Simulation summary

According to r2SCAN, hafnium monosulfide (P63/mmc) has a net spin moment of 0.0 Bohr magnetons per atom. According to r2SCAN, the (1 1 2) surface plane of α-ThSi2-type lanthanum disilicide (I41/amd) has a workfunction of 3.7 eV. At the r2SCAN+rVV10 level, gallium rhodium selenide (GaRhSe3) (R3m) shows a crystallographic density Dx of 6.24 g/cm^3, a decomposition energy ΔEd (compound minus competing phases) of 24 meV/atom and a cohesion energy of 3.98 eV per atom. According to r2SCAN+rVV10, Sr4Sb2Se (I-42d) has a volume of 34 Å^3/atom. According to an optimally tuned hybrid with spin-orbit coupling, cesium magnesium phosphide (CsMgP7) (P212121) has a calculated VBM–CBM gap of 3.5 eV. According to G0W0 with spin-orbit coupling, Ga2GeSe (P-4m2) has a calculated VBM–CBM gap of 0.7 eV. According to r2SCAN+rVV10, the (3 2 1) surface plane of Ac2AgIn intermetallic (Fm-3m) has a workfunction of 3.2 eV. At the HSE06 level, gallium selenide (GaSe3) (P-1) shows an E_form of -0.4 eV per atom.